Calculated properties

We ran vdW-DF-cx on YNiPt₄ (Cmmm) (remark: doubtful: it includes the strain energy of another functional's geometry) and found that its mixing enthalpy with respect to P6/mmm YNi₅ and P6/mmm YPt₅ is -61.90 meV/atom.